Calculated properties

Q: What does DFT-LDA give for rhombohedral nickel monotelluride (R3m)?
A: The electronic density of states near the Fermi level (within about 0.4 eV) is 0.580 states/eV per atom.